Calculated properties

We ran r2SCAN+rVV10 on the etch step (*O)2SiF2 + HF(g) + NH3(g) → (*O)SiF3 + *OH + NH3(g) (HF breaking the Si-O back bond, with NH3 as the proton's relay; once the site has reacted with 1 HF) on α-quartz SiO2(10-10) surface with 7.6 vicinal Si-OH groups per nm² (lateral cell size: 1.31 nm²) (remark: this method missed its lab check on barriers; a lower path may exist; a proton is already shared or passed in the adsorbed state) and found that its activation energy from the adsorbed state is 1.02 eV.